First-principles data

TlInSe (space group C2/m), +1.5% biaxial strain in the (001) plane by DFT-HSE06 -> DOS within ~0.2 eV of EF 0.120 states/eV per atom
V2W2Mo3 (space group C2/m), -2.25% biaxial strain in the (001) plane by DFT (LDA) (remark: doubtful: the average over energy may be far from the value at the Fermi level itself, and can even change the other way) -> DOS within ~0.2 eV of EF 0.518 states/eV per atom
NbPd2CoSi4 (space group Pm, no. 6) by DFT-PBEsol -> DOS within ~0.2 eV of EF 0.372 states/eV per atom
Co3Ga (space group Fm-3m, no. 225) by DFT-r2SCAN -> DOS within ~0.2 eV of EF 0.819 states/eV per atom, average electron speed at the Fermi level 3.278 10⁵ m/s, degree of spin polarisation around EF -63.21 %, arithmetic mean of the Voigt and Reuss shear moduli 78.33 GPa, Young's modulus (Voigt–Reuss–Hill average) 204.9 GPa, C11 227.7 GPa
NiNb (space group Pm-3m) by DFT-PBEsol -> DOS within ~0.2 eV of EF 1.424 states/eV per atom, average electron speed at the Fermi level 3.435 10⁵ m/s
Zr2S (space group P6_3/mmc, no. 194), at p = 5 GPa by HSE12s -> DOS within ~0.2 eV of EF 0.317 states/eV per atom
Ni2Se3 (space group R-3m) by rVV10 -> DOS within ~0.2 eV of EF 0.664 states/eV per atom, arithmetic mean of the Voigt and Reuss shear moduli 26.44 GPa, Young's modulus (Voigt–Reuss–Hill average) 70.35 GPa, C11 121.7 GPa, C12 61.17 GPa, C13 46.65 GPa
La2BiO2 (space group I4/mmm, no. 139) by DFT-r2SCAN -> DOS within ~0.2 eV of EF 0.154 states/eV per atom
Co2Mn3 (space group C2/m) by DFT-PBEsol (remark: not the ground state; doubtful) -> DOS within ~0.2 eV of EF 1.326 states/eV per atom, degree of spin polarisation around EF 2.68 %, largest on-site spin moment 1.130 μB
In2Al3N3P2 (space group R3m, no. 160), -1.5% [0001] uniaxial strain by DFT-r2SCAN -> DOS within ~0.2 eV of EF 0.061 states/eV per atom, elastic strain energy 2.784 meV per atom, uniaxial stress (+ tensile, − compressive) -3.633 GPa
RhCo6Pt (space group P4/mmm, no. 123) by DFT-r2SCAN -> DOS within ~0.2 eV of EF 0.697 states/eV per atom, degree of spin polarisation around EF -59.79 %, largest on-site spin moment 2.050 μB
Ti2ZnN (space group P6_3/mmc, no. 194) by DFT (LDA) -> DOS within ~0.2 eV of EF 0.565 states/eV per atom
VCuAl (space group P4/nmm, no. 129), -1.5% (100) biaxial strain by rSCAN -> DOS within ~0.2 eV of EF 0.511 states/eV per atom
PdCuSb4 (space group P4/mmm) by r2SCAN+rVV10 -> DOS within ~0.2 eV of EF 0.417 states/eV per atom
Ca2Al3Ga5 (space group P2) by DFT-PBEsol -> DOS within ~0.2 eV of EF 0.206 states/eV per atom, energy relative to the C222 ordering 53.75 meV per atom
NbMo3Co3 (space group P-6m2, no. 187) by DFT-HSE06 -> DOS within ~0.2 eV of EF 0.597 states/eV per atom